DFT results

## Ag2PbS3 (P21/c, no. 14)
r2SCAN results
bulk modulus: 24 GPa